Simulation summary

compound; space group; system; functional; remark; result
wurtz-stannite AgCd₂GaS₄; -; under biaxial strain of -1.5% in the (001) plane; TASK; -; directionally averaged hole effective mass (harmonic mean) 0.704 m_e
Rb₂CaSe₂O₈; R3̄m; under biaxial strain of -0.75% in the (0001) plane; TASK; doubtful; directionally averaged hole effective mass (harmonic mean) 5.688 m_e
SiC₂N₄; Pn3̄m; under biaxial strain of +1% in the (001) plane; GGA-PBEsol; doubtful; directionally averaged hole effective mass (harmonic mean) 0.866 m_e
C24H16; P21; at 8 GPa; r2SCAN+D3(BJ); doubtful: the cell isn't fully relaxed; directionally averaged hole effective mass (harmonic mean) 0.966 m_e
BaCaSbH; P6₃mc; -; HLE17; doubtful; directionally averaged hole effective mass (harmonic mean) 1.581 m_e
PbAl₂ZrO₆; R32; -; r²SCAN; -; directionally averaged hole effective mass (harmonic mean) 1.282 m_e
C₂₂H₁₂S₄; P1̄; at 4 gigapascals; SCC-DFTB+LJ (tight binding); doubtful; directionally averaged hole effective mass (harmonic mean) 3.535 m_e
AuNCO; Pm; -; optB88-vdW; doubtful; directionally averaged hole effective mass (harmonic mean) 2.316 m_e
vacancy-ordered double perovskite Rb₂SeBr₆; -; uniaxial [111] strain of +1.2%; LAK; -; directionally averaged hole effective mass (harmonic mean) 1.879 m_e
ordered Cd₀.₁₂₅Mg₀.₈₇₅S₀.₇₅Se₀.₂₅; P3m1; (0001)-plane biaxial strain: +3%, cell clamped out of plane; r²SCAN; -; "directionally averaged hole effective mass (harmonic mean) 0.746 m_e; ΔE vs. the undeformed cell 16.59 meV atom⁻¹; ⟨σ∥⟩ (tension positive) 3.587 GPa"
HgCoC₄N₄Se₄; I4̄; under biaxial strain of -1.6% in the (001) plane; GGA-PBEsol; doubtful: it relaxed to a cell whose proportions differ from the given one's by over 8%; "directionally averaged hole effective mass (harmonic mean) 1.546 m_e; highest spin magnetic moment among all atomic sites 2.246 μB; ΔE vs. the undeformed cell 0.592 meV atom⁻¹; ⟨σ∥⟩ (tension positive) -0.252 GPa"
CaAg₂SnS₄; I4̄2m; -; r²SCAN; doubtful; directionally averaged hole effective mass (harmonic mean) 0.785 m_e
KTlCdHfS4; I222; -; GGA-PBEsol; doubtful; directionally averaged hole effective mass (harmonic mean) 0.866 m_e
double perovskite strontium aluminum tantalate; Fm3̄m; -; mBJ; -; "directionally averaged hole effective mass (harmonic mean) 1.301 m_e; optical transition energy (median) 10.68 eV"
AuSbO₂; C2/m; -; DFT-LDA; -; directionally averaged hole effective mass (harmonic mean) 1.976 m_e
lanthanum lutetium oxide; R3̄c; -; r²SCAN; -; directionally averaged hole effective mass (harmonic mean) 0.971 m_e